{"formula": "Mn(SeO4)2", "sg": "C2/m", "xc": "r2SCAN+rVV10", "V/N [A^3/atom]": 13}
{"formula": "cesium sodium yttrium chloride CsNaYCl5", "sg": "C2/c", "xc": "r2SCAN+SOC", "r2SCAN+SOC band gap [eV]": 5.30}
{"formula": "intermetallic Mn4Fe2Ga3", "sg": "P-3m1", "xc": "r2SCAN", "number of 4p electrons per gallium atom in filled states": 2.7, "occupied Ga 4p band center relative to the Fermi level [eV]": -3.73}
{"formula": "strontium calcium ruthenium oxide Sr2CaRuO6", "sg": "I4/m", "xc": "r2SCAN", "magnetic moment per atom [μB/atom]": 0.0}
{"formula": "praseodymium cadmium phosphide PrCd3P3", "sg": "P6_3/mmc", "xc": "r2SCAN", "B/G ratio": 1.92, "longitudinal acoustic velocity [km s⁻¹]": 4.52, "transverse speed of sound [km s⁻¹]": 2.51, "average sound speed v_avg [km s⁻¹]": 2.79, "θ_D [K]": 288, "theoretical minimum κ_L [W/(m K)]": 0.64}
{"formula": "cadmium iron neptunium oxide CdFeNpO6", "sg": "P4_2nm", "xc": "r2SCAN+U", "energy above the convex hull [meV atom⁻¹]": 91, "ρ [g cm⁻³]": 7.26, "E_form (SOC) [eV per atom]": -2.144}
{"formula": "platinum gallium germanide Pt3Ga2Ge", "sg": "P2_1/m", "xc": "r2SCAN", "reflectance at 450 nm [%]": 51, "reflectance at 550 nm [%]": 53, "reflectance at 633 nm [%]": 57, "reflectance at 650 nm [%]": 57}
{"formula": "barium lead ytterbium oxide Ba2PbYbO6", "sg": "P-1", "xc": "r2SCAN", "energy above the convex hull [meV atom⁻¹]": 19, "atomisation energy per atom [eV per atom]": 5.01, "ρ [g cm⁻³]": 8.01, "E_form (SOC) [eV per atom]": -2.414}
{"formula": "rhodium palladium germanide Rh3PdGe2", "sg": "Pmc2_1", "xc": "r2SCAN", "Bader partial charge averaged over Rh sites [e]": -0.28, "Bader partial charge averaged over Pd sites [e]": -0.17, "Bader partial charge averaged over Ge sites [e]": 0.51}
{"formula": "La4Ir2Ag", "sg": "R-3m", "xc": "r2SCAN+rVV10", "reflectance at 450 nm [%]": 37, "reflectance at 550 nm [%]": 44, "reflectance at 633 nm [%]": 53, "reflectance at 650 nm [%]": 54}
{"formula": "intermetallic BaCuGa6", "sg": "P4/mmm", "xc": "r2SCAN", "number of 4p electrons per gallium atom in filled states": 2.2, "occupied Ga 4p band center relative to the Fermi level [eV]": -3.40}
{"formula": "TiMgSiO5", "sg": "Cc", "xc": "r2SCAN+SOC", "spin-splitting energy ΔE (VB) [meV]": 1, "spin splitting Δ_CB [meV]": 0.00}
{"formula": "thallium bismuth sulfide Tl5BiS4", "sg": "C2/m", "xc": "r2SCAN+rVV10", "second-order elastic constant C46 [GPa]": -5.7}
{"formula": "Cu2GeTe4", "sg": "I-42m", "xc": "r2SCAN+rVV10", "density of states at the Fermi energy [per eV per atom]": 0.56}
{"formula": "Ra2PI", "sg": "R-3m", "xc": "r2SCAN+rVV10", "V/N [A^3/atom]": 44}
{"formula": "Ni6Au2NS", "sg": "R-3m", "xc": "r2SCAN", "E_form [eV per atom]": -0.1}